Ni5S5O3 in Cm by r2SCAN → volume 13.2 Å³ per atom